compound	case	theory	remark	result
cleavage by aqueous HF of the Ti–N bond in a Ti(OH)3-NH2 cluster modeling the oxidized surface of titanium nitride	3 further explicit waters, etchant at 1 mol/L, a path on which the metal first binds the new group	r2SCAN-D4/SMD//B3LYP-D4	this method missed its lab check; the change with temperature is unreliable; the metal has fewer neighbors than in many solids, so may react far more easily than its film; the metal may hold too few waters; ωB97M-V's barriers on metals are below measured ones	log10 of the Eyring rate constant per bond (s⁻¹) at 80 °C and 1 M etchant 8.8
Si-N bond-breaking reaction in wet etching of silicon nitride by aqueous HF plus H3O⁺ (cluster model Si(NH2)3-NH2)	3 further explicit waters, etchant at 1 mol/L, its parts already together, associative path	ωB97M-V/C-PCM//B3LYP-D4	this method missed its lab check; the change with temperature is unreliable; ωB97M-V's Si-N barriers are far below those from measured etch rates	per-bond log10 TST rate (rate in s⁻¹) for 1 M preassociated etchant at T = 80 °C 7.8
neutral Si–N hydrolysis of Si(NH2)F2-NH2 (Si3N4 cluster model) in water	3 further explicit waters, in pure water, associative path	r2SCAN-D4/SMD//B3LYP-D4	this method missed its lab check; the change with temperature is unreliable; ωB97M-V's Si-N barriers are far below those from measured etch rates	decadic logarithm of the Eyring–Polanyi rate per bond in s⁻¹ at 80 °C in neat water 7.5; decadic logarithm of the Eyring–Polanyi rate per bond in s⁻¹ at 160 °C in neat water 6.8
the aqueous cleavage of the Si-O bond of Si(CH3)2(OH)-OH (a cluster model of a low-k organosilicate) by F⁻	3 further explicit waters, etchant at 1 mol/L, associative path	r2SCAN-D4/SMD//B3LYP-D4	this method missed its lab check; the change with temperature is unreliable	log10 of the Eyring rate constant per bond (s⁻¹) at 80 °C and 1 M etchant -1.6
the aqueous cleavage of the Si-N bond of SiH(OH)2-NHSiH3 (a cluster model of silicon nitride) by water	3 further explicit waters, in pure water, direct path with no adduct	DLPNO-CCSD(T)/CBS//B3LYP-D4 plus ωB97M-V/SMD solvation	this method missed its lab check; the change with temperature is unreliable; ωB97M-V's Si-N barriers are far below those from measured etch rates	decadic logarithm of the Eyring–Polanyi rate per bond in s⁻¹ at 80 °C in neat water -1.9; decadic logarithm of the Eyring–Polanyi rate per bond in s⁻¹ at 160 °C in neat water -0.6
the aqueous cleavage of the Si-O bond of Si(OH)-O at a corner of the cube Si8O12, whose other corners bear H (a cluster model of SiO2) by F⁻	3 further explicit waters, etchant at 1 mol/L, associative path	LC-ωPBE-D3(BJ)/SMD//B3LYP-D4	this method missed its lab check; the change with temperature is unreliable; B3LYP-D4 and ωB97M-V disagree, so the saddle may be misplaced	log10 of the Eyring rate constant per bond (s⁻¹) at 80 °C and 1 M etchant -6.2
the aqueous cleavage of the Ge-H bond of Ge(GeH3)2F-H (a cluster model of germanium) by water	3 further explicit waters, in pure water, associative path	LC-ωPBE-D3(BJ)/SMD//B3LYP-D4	this method missed its lab check; the change with temperature is unreliable; ωB97M-V's barriers for Ge and SiGe are far above those from measured etch rates	decadic logarithm of the Eyring–Polanyi rate per bond in s⁻¹ at 80 °C in neat water -9.1; decadic logarithm of the Eyring–Polanyi rate per bond in s⁻¹ at 160 °C in neat water -6.6
aqueous cleavage of the Si-Ge bond of Si(OSiH3)3-GeH3 (a cluster model of SiGe under its native oxide) by HF	3 further explicit waters, etchant at 1 mol/L, associative path	ωB97M-V/C-PCM//B3LYP-D4	this method missed its lab check; the change with temperature is unreliable; ωB97M-V's barriers for Ge and SiGe are far above those from measured etch rates	log10 of the Eyring rate constant per bond (s⁻¹) at 80 °C and 1 M etchant -2.4
water attack on cluster-modeled SiGe (SiHF2-GeH3) with Si-Ge bond rupture in aqueous solution	3 further explicit waters, in pure water, associative path	ωB97M-V/C-PCM//B3LYP-D4	this method missed its lab check; the change with temperature is unreliable; ωB97M-V's barriers for Ge and SiGe are far above those from measured etch rates	decadic logarithm of the Eyring–Polanyi rate per bond in s⁻¹ at 80 °C in neat water 1.1; decadic logarithm of the Eyring–Polanyi rate per bond in s⁻¹ at 160 °C in neat water 2.0
silicon–carbon bond scission by the OH⁻ ion in water for SiC or SiCO modeled as the cluster Si(CH2SiH3)F2-CH2SiH3	3 further explicit waters, etchant at 1 mol/L, associative path	PBE0-D3(BJ)/SMD//B3LYP-D4	this method missed its lab check; the change with temperature is unreliable	log10 of the Eyring rate constant per bond (s⁻¹) at 80 °C and 1 M etchant -4.0
aqueous oxidation of the Si-H bond of Si(OSiH3)3-H (a cluster model of silicon's native oxide) by peracetic acid with HF	3 further explicit waters, etchant at 1 mol/L, its parts already together, multistep oxidation	PBE0-D3(BJ)/SMD//B3LYP-D4	this method missed its lab check; the change with temperature is unreliable	per-bond log10 TST rate (rate in s⁻¹) for 1 M preassociated etchant at T = 80 °C -3.1
wet-etch step in which aqueous F⁻ breaks the Sn-O bond of the SnO2 cluster model Sn(OH)3-OSn(OH)3	3 further explicit waters, etchant at 1 mol/L, a path on which the metal first binds the new group	r2SCAN-D4/SMD//B3LYP-D4	this method missed its lab check; the change with temperature is unreliable; another path, with a much lower barrier, may be taken instead; the metal has fewer neighbors than in many solids, so may react far more easily than its film; the metal may hold too few waters; ωB97M-V's barriers on metals are below measured ones; forms with a further bridge, which can be much lower, were left out	log10 of the Eyring rate constant per bond (s⁻¹) at 80 °C and 1 M etchant 6.9
aqueous cleavage of the Ge-H bond of GeH(GeH3)2-H (a cluster model of germanium) by HO2⁻ (keeping its O-O bond)	3 further explicit waters, etchant at 1 mol/L, direct path with no adduct	LC-ωPBE-D3(BJ)/SMD//B3LYP-D4	this method missed its lab check; the change with temperature is unreliable; ωB97M-V's barriers for Ge and SiGe are far above those from measured etch rates	log10 of the Eyring rate constant per bond (s⁻¹) at 80 °C and 1 M etchant -8.9
Si-Ge cleavage by aqueous HF/CH3COOH in a Si(GeH3)(OH)2-GeH3 cluster representing SiGe	3 further explicit waters, etchant at 1 mol/L, its parts already together, associative path	LC-ωPBE-D3(BJ)/SMD//B3LYP-D4	this method missed its lab check; the change with temperature is unreliable; ωB97M-V's barriers for Ge and SiGe are far above those from measured etch rates	per-bond log10 TST rate (rate in s⁻¹) for 1 M preassociated etchant at T = 80 °C 0.7
breaking of the Sc-O bond in a cluster model of Sc2O3, Sc(OH)2(H2O)-OSc(OH)2(H2O), on reaction with HF2⁻ in the aqueous phase	3 further explicit waters, etchant at 1 mol/L, a path on which the metal first binds the new group	LC-ωPBE-D3(BJ)/SMD//B3LYP-D4	this method missed its lab check; the change with temperature is unreliable; the metal has fewer neighbors than in many solids, so may react far more easily than its film; the metal may hold too few waters; ωB97M-V's barriers on metals are below measured ones; forms with a further bridge, which can be much lower, were left out	log10 of the Eyring rate constant per bond (s⁻¹) at 80 °C and 1 M etchant 5.1
the aqueous cleavage of the Si-O bond of Si(OH)F2-OSiH3 (a cluster model of SiO2) by HF2⁻	6 further explicit waters, etchant at 1 mol/L, associative path	LC-ωPBE-D3(BJ)/SMD//B3LYP-D4	this method missed its lab check; the change with temperature is unreliable	log10 of the Eyring rate constant per bond (s⁻¹) at 80 °C and 1 M etchant 6.4
Si-N bond breaking by HF(aq) in SiCN modeled as a Si(CH3)2(NH2)-NHSiH3 cluster	3 further explicit waters, etchant at 1 mol/L, associative path	r2SCAN-D4/SMD//B3LYP-D4	this method missed its lab check; the change with temperature is unreliable; probably overstates the barrier, as another protonated group would leave first; ωB97M-V's Si-N barriers are far below those from measured etch rates	log10 of the Eyring rate constant per bond (s⁻¹) at 80 °C and 1 M etchant 6.0
wet-etch step in which aqueous F⁻ breaks the Ge-Si bond of the SiGe cluster model Ge(OH)3-SiH3	3 further explicit waters, etchant at 1 mol/L, associative path	r2SCAN-D4/SMD//B3LYP-D4	this method missed its lab check; the change with temperature is unreliable; ωB97M-V's barriers for Ge and SiGe are far above those from measured etch rates	log10 of the Eyring rate constant per bond (s⁻¹) at 80 °C and 1 M etchant -8.7
cleavage of the Si–C bond in SiF3-CH3, a molecular model of low-k organosilicate glass, by aqueous HF	6 further explicit waters, etchant at 1 mol/L, associative path	r2SCAN-D4/SMD//B3LYP-D4	this method missed its lab check; the change with temperature is unreliable	log10 of the Eyring rate constant per bond (s⁻¹) at 80 °C and 1 M etchant -7.8
the aqueous oxidation of the Si-Si bond of SiH2-SiH2 in the ring SiH2(SiH2)3 (a cluster model of amorphous silicon) by H2O2	3 further explicit waters, etchant at 1 mol/L, one-step oxidation	ωB97M-V/C-PCM//B3LYP-D4	this method missed its lab check; the change with temperature is unreliable	log10 of the Eyring rate constant per bond (s⁻¹) at 80 °C and 1 M etchant -7.1
aqueous cleavage of the Si-O bond of Si(C3H7)(OH)2-OSiH3 (a cluster model of a low-k film or a silane's monolayer) by water	3 further explicit waters, in pure water, associative path	PBE0-D3(BJ)/SMD//B3LYP-D4	this method missed its lab check; the change with temperature is unreliable	decadic logarithm of the Eyring–Polanyi rate per bond in s⁻¹ at 80 °C in neat water -5.1; decadic logarithm of the Eyring–Polanyi rate per bond in s⁻¹ at 160 °C in neat water -3.6
the aqueous cleavage of the Y-O bond of Y(OH)F(H2O)-OY(OH)2(H2O) (a cluster model of Y2O3) by OH⁻	3 further explicit waters, etchant at 1 mol/L, hydrolysis	LC-ωPBE-D3(BJ)/SMD//B3LYP-D4	this method missed its lab check; the change with temperature is unreliable; the metal has fewer neighbors than in many solids, so may react far more easily than its film; the metal may hold too few waters; ωB97M-V's barriers on metals are below measured ones; forms with a further bridge, which can be much lower, were left out	log10 of the Eyring rate constant per bond (s⁻¹) at 80 °C and 1 M etchant 7.1
the aqueous oxidation of the Ge-Si bond of GeH2(SiH3)-SiH3 (a cluster model of SiGe) by ClO⁻	3 further explicit waters, etchant at 1 mol/L, one-step oxidation	ωB97M-V/C-PCM//B3LYP-D4	this method missed its lab check; the change with temperature is unreliable; ωB97M-V's barriers for Ge and SiGe are far above those from measured etch rates	log10 of the Eyring rate constant per bond (s⁻¹) at 80 °C and 1 M etchant 3.1
wet-etch step in which HF and H3O⁺ in water jointly break the Si-Ge bond of the SiGe cluster model Si(GeH3)(OH)2-GeH3	3 further explicit waters, etchant at 1 mol/L, its parts already together, associative path	r2SCAN-D4/SMD//B3LYP-D4	this method missed its lab check; the change with temperature is unreliable; ωB97M-V's barriers for Ge and SiGe are far above those from measured etch rates	per-bond log10 TST rate (rate in s⁻¹) for 1 M preassociated etchant at T = 80 °C 0.4